First-principles data

| Compound | Symmetry | Case | Functional | Result |
|---|---|---|---|---|
| Os2MnSi | Fm-3m | elements: metals | r2SCAN | minimum site-exchange energy of two unlike atoms 0.50 eV |
| cubic Ba1 La3 Zn4 | Im-3m | - | r2SCAN | E_form -0.25 eV/atom |
| orthorhombic Al1 Ga1 Mg1 N2 O1 | Cmc21 | - | r2SCAN | crystal density 4.05 g/cc; ΔE vs. competing phases 158 meV per atom; atomization energy per atom 5.02 eV/atom |
| hexagonal Ba2 Ir1 Ni1 O6 | P-6m2 | - | r²SCAN+U | crystal density 7.35 g/cc; ΔE vs. competing phases 86 meV per atom |
| trigonal Al4 H3 N5 | P3 | - | HSE06 | calculated bandgap energy 4.86 eV |
| Tl2Ni3Fe3Te6 | P-6 | - | r2SCAN | magnetization M 0.00 μB per atom |
| orthorhombic Li2 Mn1 O12 P4 | Pnma | - | r²SCAN+U | calculated E_g (direct) 4.65 eV |
| monoclinic O7 Ti1 V2 | C2/c | - | r2SCAN | energy of the self-trapped electron level below the conduction band edge 0.75 eV; self-trapping energy E_ST for electrons 0.22 eV |
| Ba2Sr2HfZr3O12 | Pc | - | r2SCAN | E_form -3.60 eV/atom |
| SbAsSeS2 | P21/c | - | evGW0 | calculated bandgap energy 2.63 eV |
| triclinic Bi3 Cs12 Cu1 O11 | P1 | - | HSE06 | calculated bandgap energy 2.58 eV |
| CsNaF2 | Pnma | (011) surface | r²SCAN+rVV10 | surface formation energy 0.47 J m⁻² |
| monoclinic Cu9 Ga2 Ir1 Ni2 Pt2 | P2/m | - | r²SCAN+rVV10 | crystal density 12.00 g/cc; ΔE vs. competing phases 71 meV per atom; atomization energy per atom 4.70 eV/atom; electronic DOS g(E_F) 0.38 per eV per atom |
| cubic Al2 N1 Zr3 | P4132 | helium interstitial | r2SCAN | binding energy E_b of one inserted He atom -3.05 eV; ΔV_rel(He_i) 7.1 Å3; change in total cell magnetisation on addition of one helium atom -1.19 μ_B |
| BiAsO3 | P21/c | (110) surface | r2SCAN | E_vac − E_VBM 5.31 eV |
| double perovskite Ba2ScNbO6 | - | - | r2SCAN | magnetization M 0.00 μB per atom |